First-principles data

With DD-r²SCANH with spin-orbit coupling, we obtain for lithium telluride (Li₂Te) in Pnma a lowest direct band-to-band transition energy minus band gap in DD-r2SCANH of 0.41 eV.
With DD-r²SCANH with spin-orbit coupling, we obtain for Al₃TaN₄ (aluminum tantalum nitride) in P6₃/mmc a lowest direct band-to-band transition energy minus band gap in DD-r2SCANH of 0.07 eV.
With DD-r²SCANH with spin-orbit coupling, we obtain for Na2MoO4 in Fd-3m a lowest direct band-to-band transition energy minus band gap in DD-r2SCANH of 0.01 eV.
With DD-r²SCANH with spin-orbit coupling, we obtain for CaLu₂ZrS₆ (calcium lutetium zirconium sulfide) in C2/m a lowest direct band-to-band transition energy minus band gap in DD-r2SCANH of 0.50 eV.
With DD-r²SCANH with spin-orbit coupling, we obtain for K₂Zn₃H₈ (potassium zinc hydride) in Pc a lowest direct band-to-band transition energy minus band gap in DD-r2SCANH of 0.23 eV.
With DD-r²SCANH with spin-orbit coupling, we obtain for CaHgTe₂ (calcium mercury telluride) in C2/m a lowest direct band-to-band transition energy minus band gap in DD-r2SCANH of 0.03 eV.
Calculations on BaCu₂GeSe₂S₂ in P3₁21 with DD-r²SCANH with spin-orbit coupling yield a lowest direct band-to-band transition energy minus band gap in DD-r2SCANH of 0.00 eV.
With DD-r²SCANH with spin-orbit coupling, we obtain for ordered Mg₀.₅Zn₀.₅NH₂F in P2₁ a lowest direct band-to-band transition energy minus band gap in DD-r2SCANH of 0.00 eV.
Calculations on Mg₂Zn₂Ta₂O₉ (magnesium zinc tantalum oxide) in P-3c1 with DD-r²SCANH with spin-orbit coupling yield a lowest direct band-to-band transition energy minus band gap in DD-r2SCANH of 0.23 eV.
With DD-r²SCANH with spin-orbit coupling, we obtain for MgSe in P63/mmc a lowest direct band-to-band transition energy minus band gap in DD-r2SCANH of 0.00 eV.
With DD-r²SCANH with spin-orbit coupling, we obtain for LiYSnWO₆ in P2₁ a lowest direct band-to-band transition energy minus band gap in DD-r2SCANH of 0.10 eV.
With DD-r²SCANH with spin-orbit coupling, we obtain for SbAsSeS₂ in P2₁/c a lowest direct band-to-band transition energy minus band gap in DD-r2SCANH of 0.25 eV.
With DD-r²SCANH with spin-orbit coupling, we obtain for InSnBr₄ (indium tin bromide) in C2/m a lowest direct band-to-band transition energy minus band gap in DD-r2SCANH of 0.32 eV.
With DD-r²SCANH with spin-orbit coupling, we obtain for SbSe2 in C2/m a lowest direct band-to-band transition energy minus band gap in DD-r2SCANH of 0.08 eV.
With DD-r²SCANH with spin-orbit coupling, we obtain for LaTeCl in Pnma a lowest direct band-to-band transition energy minus band gap in DD-r2SCANH of 0.00 eV.
With DD-r²SCANH with spin-orbit coupling, we obtain for NaCuO in I4/mmm a lowest direct band-to-band transition energy minus band gap in DD-r2SCANH of 0.18 eV.
Calculations on TlIn(BO₃)₂ in R-3 with DD-r²SCANH with spin-orbit coupling yield a lowest direct band-to-band transition energy minus band gap in DD-r2SCANH of 0.57 eV.
With DD-r²SCANH with spin-orbit coupling, we obtain for ilmenite-type magnesium metagermanate in R-3 a lowest direct band-to-band transition energy minus band gap in DD-r2SCANH of 0.13 eV.
Calculations on BaSc2ZrS6 in C2/m with DD-r²SCANH with spin-orbit coupling yield a lowest direct band-to-band transition energy minus band gap in DD-r2SCANH of 0.66 eV.
Calculations on CsCu₃Ge₄Si₃S₁₂ in P-43n with DD-r²SCANH with spin-orbit coupling yield a lowest direct band-to-band transition energy minus band gap in DD-r2SCANH of 0.02 eV.
With DD-r²SCANH with spin-orbit coupling, we obtain for bismuth scandate (BiScO₃) in R-3 a lowest direct band-to-band transition energy minus band gap in DD-r2SCANH of 0.64 eV.
With DD-r²SCANH with spin-orbit coupling, we obtain for AgAuInGaO₄ in P2₁/m a lowest direct band-to-band transition energy minus band gap in DD-r2SCANH of 0.30 eV.
With DD-r²SCANH with spin-orbit coupling, we obtain for CdBe₃Te₄ (cadmium beryllium telluride) in P-43m a lowest direct band-to-band transition energy minus band gap in DD-r2SCANH of 0.00 eV.
Calculations on monoclinic YAM with DD-r²SCANH with spin-orbit coupling yield a lowest direct band-to-band transition energy minus band gap in DD-r2SCANH of 0.06 eV.
Calculations on CsAg₂VSeS₃ in Ama2 with DD-r²SCANH with spin-orbit coupling yield a lowest direct band-to-band transition energy minus band gap in DD-r2SCANH of 0.20 eV.
Calculations on Pb₂HfO₆ (lead hafnium oxide) in Pbcn with DD-r²SCANH with spin-orbit coupling yield a lowest direct band-to-band transition energy minus band gap in DD-r2SCANH of 0.05 eV.
Calculations on Sr₇Al₄O₁₂Te in P4/mmm with DD-r²SCANH with spin-orbit coupling yield a lowest direct band-to-band transition energy minus band gap in DD-r2SCANH of 0.12 eV.
Calculations on ordered CdIn₀.₅Ga₀.₅GeN₃ in P2₁ with DD-r²SCANH with spin-orbit coupling yield a lowest direct band-to-band transition energy minus band gap in DD-r2SCANH of 0.00 eV.
With DD-r²SCANH with spin-orbit coupling, we obtain for defect chalcopyrite ZnGa2S4 in I-4 a lowest direct band-to-band transition energy minus band gap in DD-r2SCANH of 0.00 eV.
With DD-r²SCANH with spin-orbit coupling, we obtain for ZnBePN3 in Cc a lowest direct band-to-band transition energy minus band gap in DD-r2SCANH of 0.69 eV.
Calculations on CuBe₂GaTe₄ (copper beryllium gallium telluride) in I-4 with DD-r²SCANH with spin-orbit coupling yield a lowest direct band-to-band transition energy minus band gap in DD-r2SCANH of 0.23 eV.
With DD-r²SCANH with spin-orbit coupling, we obtain for GeSiSe₃ in C2/m a lowest direct band-to-band transition energy minus band gap in DD-r2SCANH of 0.03 eV.